DD-PBE0 gives F on O's site in amorphous In-Zn oxide (In:Zn = 2:1) (Fermi level at the conduction band minimum, against ½F2 and ½O2) (remark: a learned potential made the glass; not checked against measurements; some sites trap no further electrons) a standard deviation of the site-dependent formation energy for the charge state q = +1 of 0.26 eV. HSE gives interstitial O in amorphous In-Ga-Zn oxide (In:Ga:Zn = 5:1:3) (Fermi level at the conduction band minimum, against ½O2) (remark: a learned potential made the glass; not checked against measurements, and a related check on crystals missed) a standard deviation of the site-dependent formation energy for the charge state q = -2 of 0.38 eV.